Computed values

[TASK] Co2Pt6Ni4Al11Cd (Cm) (remark: not the ground state): density of states within about 0.4 eV of the Fermi energy = 0.308 states/eV per atom, spin polarization ratio near the Fermi energy = -9.77 %, largest on-site spin moment = 1.601 μ_B
[HSE06] Ga4Al3P7 (I-4m2): E_form = -0.61 eV per atom
[vdW-DF] PbO (Pnma), sheet, 4 layers (remark: doubtful): hole conductivity effective mass (directional harmonic mean) = 0.993 m0
[PET-OMat-S (machine-learned potential)] Hf3Zr3Fe8In2 (Cm): shear sound speed (polycrystalline) = 2.840 km s⁻¹, Debye temperature ΘD from the average sound velocity = 378.6 K
[HSE06] KAs(001) slab (P212121), 5.8 Å slab: mean nearest-neighbour (NN) spacing = 2.858 Å, film thickness (nucleus to nucleus) = 4.669 Å, min. internuclear distance = 2.489 Å
[HISS] Rb2TeO2F4 (I4/m), Cs substituting for Rb, 1 in 8: calculated maximum gap around the Fermi energy = 6.598 eV, calculated highest occupied to lowest unoccupied eigenvalue gap = 6.598 eV
[r2SCAN+rVV10] LaScNi10 (Pmmm), neutral Ni vacancy (site 5 of 5), 24-atom cell, from the pure elements (remark: doubtful: it includes the strain energy of another functional's geometry): formation energy = 1.81 eV
[BEEF-vdW] V6RhCo (Pm-3), neutral Co vacancy (Vac_Co), 32-atom host supercell, chemical potentials taken from the elemental phases (remark: doubtful: it includes the strain energy of another functional's geometry): formation energy = 3.65 eV